{"formula": "Sn2SeTe", "sg": "#166", "xc": "r2SCAN meta-GGA", "remark": "without LO-TO splitting", "highest phonon wavenumber at q = 0 (without LO–TO splitting) [cm-1]": 128}